Simulation summary

Formula  Symmetry  Case  Functional  Remark  E_form [eV]
orthorhombic TiCrS4  #65  neutral vacant Ti site, 24-atom cell, from the pure elements  revPBE  doubtful: it includes the strain energy of another functional's geometry  6.14
TaMoN2  P-3m1  neutral Ta-on-Mo antisite (site 1 of 2), 32-atom cell, from the pure elements  r²SCAN  doubtful: it includes the strain energy of another functional's geometry  -1.20
In4N3P  P-43m  neutral P interstitial, 32-atom cell, from the pure elements  r²SCAN  -  1.77
trigonal TaTi2N3  #164  neutral vacant N site (site 3 of 3), 48-atom cell, from the pure elements  PBE  doubtful: it includes the strain energy of another functional's geometry  1.81